[PET-OMAD-S (machine-learned potential)] Na4HF3 (Pm-3m): bulk elastic modulus = 38 GPa
[WC] face-centered cubic zirconium: N(E) within ~0.2 eV of EF = 1.426 states/eV per atom, Fermi velocity averaged over the Fermi surface = 5.094 10⁵ m/s, direction-averaged ωp = 6.872 eV, ρ × λ (directional average) = 5.700 10⁻¹⁶ Ω m²